DFT results

| crystal | space group | case | functional | remark | result |
|---|---|---|---|---|---|
| Sr6Te4SSe | C2/m | - | MACE-MPA-0 (machine-learned potential) | - | V/N 35.1 Å³/atom |
| tetragonal Cu₅ZnO₈ | I4̄m2 | substitutional cadmium on the copper site (CdCu) (4-fold site), 1 in 10 | r2SCAN | doubtful: it includes the strain energy of another functional's geometry | ΔE_sub -0.98 eV |
| Pd6AgSb | P4/mmm | neutral O interstitial, 32-atom cell, from the pure elements | r2SCAN | - | E_f 0.55 eV |
| monoclinic Ba₂CdB₂O₆ | C2/m | (100) surface, 4.2 Å film | HSE06 | - | electron affinity (EA) 1.22 eV |
| cubic MgYPt₂ | Fm3̄m | - | SevenNet-l3i5 (machine-learned potential) | - | K_0 121 GPa |
| tetragonal Pt₈Al | I4/mmm | (100) surface, 8.3 Å film | HSEsol | - | workfunction 5.32 eV |
| orthorhombic Re₆Fe₆AlGa₃ | Fmm2 | - | PBEsol | - | V/N 13.1 Å³/atom |
| Fe2NiPt | P4/mmm | - | RPA@PBEsol | doubtful: it includes the strain energy of another functional's geometry | ΔH_mix relative to FePt (P4/mmm) and FeNi (P4/mmm) -23.86 meV atom⁻¹ |
| Sn3Ge2Si | Cm | (010) surface, 8.6 Å film, hydrogen-capped | LDA | - | calculated band gap E_g 0.89 eV |
| orthorhombic BaPdAgSb₂ | Cmme | substitutional germanium on the antimony site (GeSb) (4-fold site), 1 in 12 | HSE06 | - | density of states within about 0.4 eV of the Fermi energy 0.317 states/eV per atom |
| monoclinic SrZnB₂O₅ | C2 | neutral interstitial boron (Bᵢ), 27-atom cell | PBEsol | - | M_tot per cell 1 Bohr magnetons; largest on-site spin moment 0.134 Bohr magnetons |
| MgBeSn2P4 | I-4 | - | MVS | - | calculated max. energy gap near E_F 1.855 eV; calculated energy of the lowest unoccupied state relative to the highest occupied state 1.855 eV |
| tetragonal Y₅RuCu₄ | P4/mmm | (101) surface, 10.0 Å film | r2SCAN+SOC | - | workfunction 3.43 eV |
| Sc3Ru2Au | P4/mmm | (101) surface, 12.3 Å film | PBEsol | - | calculated band gap E_g 0.00 eV |
| Ca3GaN | Pm-3m | neutral N vacancy, 35-atom cell, from the pure elements | r2SCAN | - | E_f 1.84 eV |
| monoclinic EuLaI₄ | C2/c | substitutional hafnium on the europium site (HfEu), 1 in 4 | PBEsol | doubtful | density of states within about 0.4 eV of the Fermi energy 0.527 states/eV per atom |
| HfTi2Te6 | P-31c | - | HSE06+D3(BJ) | doubtful: it includes the strain energy of another functional's geometry | E_f -0.84 eV/atom |
| triclinic K₂AsPH₂ | P1 | - | PBEsol | - | nearest-neighbor distance averaged over As atoms 1.569 Å |
| hexagonal Au₂Ga₂Sb | P6₃/mmc | neutral antimony antisite on the gold site (SbAu), 30-atom cell, from the pure elements | PET-MAD-S 1.6 (machine-learned potential) | - | E_f 1.20 eV |
| tetragonal BaNb₇O₉ | P4/mmm | substitutional cadmium on the niobium site (CdNb) (site 1 of 3), 1 in 14 | HSE06 | doubtful | density of states within about 0.4 eV of the Fermi energy 0.156 states/eV per atom |
| BaCuSbTe3 | P21/m | - | SevenNet-0 (machine-learned potential) | - | lowest q = 0 optical phonon frequency ν_opt (minus sign if imaginary) 29.91 cm⁻¹ |
| beta-WB | Cmcm | substitutional phosphorus on the boron site (PB), 12.5% P | r2SCAN | - | density of states within about 0.4 eV of the Fermi energy 0.354 states/eV per atom |
| trigonal Pt₂AgSe₃ | P3̄m1 | - | r2SCAN | - | unit-cell edge length a 7.420 Å; c-axis length 5.250 Å; D_calc 9.749 g/cm^3; average nearest-neighbor distance ⟨d_NN⟩ 2.521 Å; average bond length from Se to its 3 closest atoms 2.484 Å |
| monoclinic Ba₄Cu₈Te₅Se₃ | Pm | - | PBEsol | doubtful | average bond length from Se to its 4 closest atoms 2.502 Å |